Computed values

PET-OMAD-S (machine-learned potential) run on Na2ScGaS4 (space group I-4, #82) finished: lowest q = 0 optical phonon frequency ν_opt (minus sign if imaginary) = 90.29 cm^-1
SevenNet-0 (machine-learned potential) run on YGa (space group Cmcm, #63) finished: lowest q = 0 optical phonon frequency ν_opt (minus sign if imaginary) = 80.13 cm^-1
MACE-MPA-0 (machine-learned potential) run on Cu5Si (space group R32, #155), on the lattice of Cu5Ge finished: lowest q = 0 optical phonon frequency ν_opt (minus sign if imaginary) = 83.54 cm^-1
HSE06+D3 run on IBr3 (space group P-1, #2) finished: lowest q = 0 optical phonon frequency ν_opt (minus sign if imaginary) = 30.55 cm^-1
DFT (PBEsol) run on Sc3Ru2Ni (space group Cmmm, #65) finished: lowest q = 0 optical phonon frequency ν_opt (minus sign if imaginary) = 120.3 cm^-1, EPC constant λ = 0.148, mean free path le of conduction electrons at 300 K = 19.34 nm
r2SCAN meta-GGA run on Cd2Zn3S2Se3 (space group Imm2, #44), +1.5% biaxial strain in the (001) plane finished: lowest q = 0 optical phonon frequency ν_opt (minus sign if imaginary) = 36.43 cm^-1, mean high-frequency relative permittivity = 6.133, long-wavelength index of refraction (isotropic average) = 2.476
DFT (PBEsol) run on Ra2YMoO6 (space group Fm-3m, #225), +0.75% biaxial strain in the (001) plane finished: lowest q = 0 optical phonon frequency ν_opt (minus sign if imaginary) = 82.39 cm^-1
DFT-LDA run on Tl3OI (space group Pm-3m) (remark: doubtful) finished: lowest q = 0 optical phonon frequency ν_opt (minus sign if imaginary) = -265.8 cm^-1
DFT (PBEsol) run on RuIn3 (space group P4_2/mnm, #136) finished: lowest q = 0 optical phonon frequency ν_opt (minus sign if imaginary) = 47.87 cm^-1
r2SCAN meta-GGA run on ordered Hf0.5Ti0.5Au (space group P4mm, #99), -1.5% biaxial strain in the (001) plane finished: lowest q = 0 optical phonon frequency ν_opt (minus sign if imaginary) = 99.35 cm^-1
r2SCAN meta-GGA run on InGa2NAs2 (space group Imm2, #44) finished: lowest q = 0 optical phonon frequency ν_opt (minus sign if imaginary) = 62.85 cm^-1
DFT (PBEsol) run on InMnGaF6 (space group P312), +1.5% biaxial strain in the (0001) plane finished: lowest q = 0 optical phonon frequency ν_opt (minus sign if imaginary) = 54.18 cm^-1
rVV10 run on ordered PtS1.5Te0.5 (space group P3m1, #156), +3% biaxial strain in the (0001) plane, other dimensions held finished: lowest q = 0 optical phonon frequency ν_opt (minus sign if imaginary) = 28.95 cm^-1
HSE06 hybrid DFT run on MgZnAl (space group F-43m, #216) finished: lowest q = 0 optical phonon frequency ν_opt (minus sign if imaginary) = 215.4 cm^-1
DFT (PBEsol) run on Ta6VCr2Co3 (space group Immm) finished: lowest q = 0 optical phonon frequency ν_opt (minus sign if imaginary) = 95.40 cm^-1
r2SCAN+D3(BJ)-ATM run on CdAg2TiS4 (space group I-4, #82) finished: lowest q = 0 optical phonon frequency ν_opt (minus sign if imaginary) = 28.49 cm^-1, mean high-frequency relative permittivity = 7.274, long-wavelength index of refraction (isotropic average) = 2.697
DFT (PBEsol) run on Ta5Fe (space group P4/mmm), -1.2% biaxial strain in the (100) plane finished: lowest q = 0 optical phonon frequency ν_opt (minus sign if imaginary) = 61.50 cm^-1
HSE06 hybrid DFT run on Li4Pd4Ge (space group I4/mmm, #139) finished: lowest q = 0 optical phonon frequency ν_opt (minus sign if imaginary) = 85.96 cm^-1
DFT (PBEsol) run on YCd2AsO6 (space group R3) finished: lowest q = 0 optical phonon frequency ν_opt (minus sign if imaginary) = 79.45 cm^-1, mean high-frequency relative permittivity = 4.801, long-wavelength index of refraction (isotropic average) = 2.191
HSE06+D3(BJ) run on Hg2AsI2 (space group P-1, #2) finished: lowest q = 0 optical phonon frequency ν_opt (minus sign if imaginary) = 27.27 cm^-1
r2SCAN meta-GGA run on BaY2S2Se2 (space group Cccm, #66) finished: lowest q = 0 optical phonon frequency ν_opt (minus sign if imaginary) = -54.47 cm^-1, mean high-frequency relative permittivity = 4.845, long-wavelength index of refraction (isotropic average) = 2.201
DFT (PBEsol) run on Cu2AlBSe4 (space group I-4), -3% uniaxial strain along [001] finished: lowest q = 0 optical phonon frequency ν_opt (minus sign if imaginary) = 61.28 cm^-1
DFT (PBEsol) run on ScTiRuFe (space group F-43m, #216) finished: lowest q = 0 optical phonon frequency ν_opt (minus sign if imaginary) = 192.1 cm^-1
rVV10 run on ZrN2O6F2 (space group P-3m1, #164) finished: lowest q = 0 optical phonon frequency ν_opt (minus sign if imaginary) = -82.14 cm^-1
PET-OMat-S (machine-learned potential) run on Pb3Sn3S4Se2 (space group P3m1, #156), -1% uniaxial strain along [0001] finished: lowest q = 0 optical phonon frequency ν_opt (minus sign if imaginary) = -25.52 cm^-1
DFT (PBEsol) run on Ag2HgSiSe4 (space group I-42m) finished: lowest q = 0 optical phonon frequency ν_opt (minus sign if imaginary) = 18.13 cm^-1
SevenNet-0 (machine-learned potential) run on KAgPbF6 (space group P312, #149) finished: lowest q = 0 optical phonon frequency ν_opt (minus sign if imaginary) = 31.02 cm^-1
DFT (PBEsol) run on TaCuGeSi (space group P4/nmm, #129) finished: lowest q = 0 optical phonon frequency ν_opt (minus sign if imaginary) = 85.66 cm^-1, ρph(300 K) in the ab plane = 37.90 micro-ohm cm, ρph(300 K) along c = 85.95 micro-ohm cm, EPC constant λ = 0.217, mean free path le of conduction electrons at 300 K = 9.269 nm
HSE06 hybrid DFT run on Ba2IrZnN (space group P4/mmm, #123), -1% uniaxial strain along [110] finished: lowest q = 0 optical phonon frequency ν_opt (minus sign if imaginary) = 27.71 cm^-1
r2SCAN meta-GGA run on In2Ga2AsSbP2 (space group Pm, #6), at 2 GPa finished: lowest q = 0 optical phonon frequency ν_opt (minus sign if imaginary) = 45.24 cm^-1
r2SCAN meta-GGA run on CuIn (space group P6_3/mmc, #194) finished: lowest q = 0 optical phonon frequency ν_opt (minus sign if imaginary) = 102.0 cm^-1
PET-OMat-S (machine-learned potential) run on Ti6PdPt (space group Pm-3, #200), +1.5% biaxial strain in the (110) plane finished: lowest q = 0 optical phonon frequency ν_opt (minus sign if imaginary) = 116.9 cm^-1